Simulation summary

wurtzite GaN in P63mc, interstitial F next to interstitial H
functional: r²SCAN
remark: F_i–H_i(+2) can rearrange into a lower defect; F_i–H_i can rearrange into a lower defect
(+1/+2) defect level above the top of the valence band: -0.70 eV

NdAu3Al7(0001) in R-3c, half a plane of Nd termination above 3 Al
functional: r²SCAN
work function φ: 3.9 eV

KTlBr4(010) in Pnna, half a plane of K termination above Br, from the bulk band edges
functional: HSE06
ionization energy: 6.8 eV

Bi3O2S3(116) in I4/mmm, Bi2S termination above Bi
functional: r2SCAN+rVV10
position of filled surface states above the valence band edge: 0.15 eV
azimuthally averaged tensile surface stress: -0.4 N/m

Sc4NiPt2Zn(0001) in R-3m, Zn termination above Sc
functional: r²SCAN
work function φ: 4.0 eV

orthorhombic Ca3AsN, N monovacancy, in the growth that favours it most
functional: r2SCAN with HSE06 band edges
remark: further charges may be stable
formation energy at the VBM for charge state +3: -1.32 eV
formation energy at the VBM for charge state +2: -1.61 eV
formation energy at the VBM for charge state +1: -0.71 eV
formation energy at the VBM for charge state 0: 0.99 eV

KCuS in Pnma, N substitutional on S, in the growth that favours it most
functional: r2SCAN+rVV10 with HSE06 band edges
defect formation energy E^f for a mid-gap Fermi level: 3.03 eV

C18H36La2O18S6(1-11) in P-1, HO (out of CH3O2S) termination above 2 H, C, CH, O, HOS, CO, CH2OS (out of CH3O2S) and H
functional: r2SCAN+rVV10
computed surface band gap: 3.99 eV